Calculations on Mg4IrCu (I422) with vdW-DF-cx yield a volume of 18 Å3/atom.
Calculations on Ba6Sr2MgCa3 (Imm2) (uniaxially strained by +1.5% along [100], zero transverse strain) with PET-MAD-S 1.6 (machine-learned potential) (remark: without LO-TO splitting) yield a highest Γ-point phonon frequency of 124 cm⁻¹.
Calculations on W2IrRh5 (Amm2) with r2SCAN yield a volume of 14 Å3/atom.
With HSE12s, we obtain for VTaGe4 (C2/m) an electronic DOS in a window of about ±0.2 eV centered on the Fermi energy of 0.290 states/eV per atom.